Computed values

## clean Nb(110), ordered monolayer of the thiol C10H5F17S (R-SH → RS* + ½ H2, R = 1H,1H,2H,2H-perfluorodecyl), 3.26 molecules per square nanometre, with 1 in the computational cell
BEEF-vdW on rev-vdW-DF2 geometries results
remark: this kind of calculation missed its lab check; such changes were mostly too negative
ΔΦ: 0.23 eV

## unfunctionalized GaN(10-10), ordered monolayer of the alcohol C4H10O (R-OH → RO* + H*, R = butyl, H* on a surface anion), 3.04 molecules per square nanometre, with 1 in the computational cell
BEEF-vdW on rev-vdW-DF2 geometries results
remark: this kind of calculation missed its lab check; such changes were mostly too negative
change in work function after coating, taken as the vacuum-level step with band bending neglected: -0.23 eV

## clean Pd(111), ordered monolayer of the phosphonic acid C18H39O3P (R-PO(OH)2 → RPO3H* + ½ H2, R = octadecyl), 3.81 molecules per square nanometre, with 1 in the computational cell
optB88-vdW on rev-vdW-DF2 geometries results
remark: this kind of calculation missed its lab check; r2SCAN+rVV10's magnetism here may be an artefact; such changes were mostly too negative; noisy by about 0.05 eV
ΔΦ: -1.17 eV

## unfunctionalized AlN(10-10), ordered monolayer of the phosphonic acid C11H25O4P (R-PO(OH)2 → RPO3H* + H*, R = 11-hydroxyundecyl, H* on a surface anion), 4.32 molecules per square nanometre, with 2 in the computational cell
rev-vdW-DF2 results
remark: this kind of calculation missed its lab check; such changes were mostly too negative; protons moved, so the layer isn't quite the equation's product; the molecules pull a cation off the surface, and may etch it
change in work function after coating, taken as the vacuum-level step with band bending neglected: -0.04 eV

## bare Al(111), ordered monolayer of the thiol C11H24OS (R-SH → RS* + ½ H2, R = 11-hydroxyundecyl), 4.84 molecules per nm², 1 per cell
optB88-vdW on rev-vdW-DF2 geometries results
remark: this kind of calculation missed its lab check; such changes were mostly too negative; noisy by about 0.05 eV; a thicker slab binds a little more weakly
ΔΦ: -0.64 eV

## hydroxylated rutile SnO2(110), with 4.7 terminal OH and 4.7 bridging OH per nm², ordered monolayer of the aminosilane C22H49NSi (O-H* + R-SiMe2(NMe2) → O-SiMe2R* + HNMe2, R = octadecyl), 3.11 molecules per square nanometre, with 2 in the computational cell
r2SCAN+rVV10 on rev-vdW-DF2 geometries results
remark: this kind of calculation missed its lab check; sensitive to the slab's thickness; such changes were mostly too negative
change in work function after coating, taken as the vacuum-level step with band bending neglected: -0.42 eV

## clean Cu(100), ordered monolayer of the phosphonic acid C6H6F9O3P (R-PO(OH)2 → RPO3H* + ½ H2, R = 1H,1H,2H,2H-perfluorohexyl), 3.16 molecules per square nanometre, with 1 in the computational cell
BEEF-vdW on rev-vdW-DF2 geometries results
remark: this kind of calculation missed its lab check; such changes were mostly too negative
ΔΦ: -0.22 eV

## clean wurtzite ZnO(10-10), ordered monolayer of the thiol C11H25NS (R-SH → RS* + H*, R = 11-aminoundecyl, H* on a surface anion), 4.47 molecules per square nanometre, with 3 in the computational cell
BEEF-vdW on rev-vdW-DF2 geometries results
remark: this kind of calculation missed its lab check; such changes were mostly too negative
change in work function after coating, taken as the vacuum-level step with band bending neglected: -1.56 eV